Computed values

## TiTaCu (P4/nmm)
r2SCAN results
density: 10.46 g/cm³
energy above competing phases: 33 meV/atom
cohesive energy: 5.57 eV/atom
states at Fermi level: 0.89 per eV per atom

## BaCoF₄ (Cmc2₁)
PBE0 results
band gap by PBE0: 5.96 eV

## caesium selenide (Cs₂Se) (P4/mmm)
rev-vdW-DF2 results
volume: 49.2 Å³/atom

## Na₂O₃V (Fddd)
r2SCAN+U results
calculated least direct gap: 1.49 eV

## FeMoO₇V (Pmn2₁)
r2SCAN+U results
density: 2.92 g/cm³
energy above competing phases: 18 meV/atom

## FeClF (Pmmn)
r2SCAN+rVV10 results
largest atomic moment: 3.35 μB
magnetisation: 0.00 T
lead of parallel spins over the best other order: -16.6 meV per magnetic atom

## radium carbonate (RaCO₃) (P6₃mc)
r2SCAN results
magnetic moment: 0.00 μB/atom

## Fe₂O₅V (C2/c)
r2SCAN+U results
largest altermagnetic splitting: 0.46 eV
mean altermagnetic splitting: 0.163 eV

## Co₂Ga₂S₃Se₂ (C2)
r2SCAN results
lead of parallel spins over the best other order: -100 meV per magnetic atom

## palladium dichloride (PdCl₂) (Imma)
r2SCAN+rVV10 results
density: 4.35 g/cm³
energy above competing phases: 18 meV/atom
cohesive energy: 3.05 eV/atom
experimental value: PdCl2 (phase not stated): density = 4.08 g/cm³ (291 K), cohesive energy = 2.83 eV per atom (heats of formation)

## H₂Mg₈O₉ (R-3m)
r2SCAN+rVV10 results
volume: 8.8 Å³/atom

## Ag₃Cl₆Fe (P2₁/c)
r2SCAN+rVV10 results
volume: 20.6 Å³/atom